When V_O near the interface of orthorhombic Hf0.5Zr0.5O2 with its (100) face on amorphous Al2O3 (0.7 Å from interface 1 in a-Al2O3, coordinated by 2 Al and 1 Hf) is calculated with HISS (remark: one site in one model; a lower structure may be missing; the same calculation in HSE06 missed its lab check), the Et − EV (+2/+1, o-Hf0.5Zr0.5O2) is 5.10 eV.
When O interstitial defect in the vicinity of the orthorhombic Hf0.5Zr0.5O2(100)/a-SiO2 interface (0.2 Å into the orthorhombic Hf0.5Zr0.5O2 from interface 1, bonded to 1 Hf + 2 Zr at charge +1, bonded to 1 Hf + 2 Zr at charge -2) is calculated with HSE06 (remark: one site in one model; the defect moves or rebonds away from this site; this method missed its lab check), the Et − EV (+1/0, o-Hf0.5Zr0.5O2) is 1.80 eV, the ε(+1/0) below the CBM of orthorhombic Hf0.5Zr0.5O2 is 3.76 eV, the +1/0 trap level above the valence band edge of amorphous SiO2 is 2.41 eV, the (+1/0) charge transition level below the CBM of amorphous SiO2 is 5.06 eV, the Et − EV (0/-2, o-Hf0.5Zr0.5O2) is 1.98 eV and the ε(0/-2) below the CBM of orthorhombic Hf0.5Zr0.5O2 is 3.59 eV.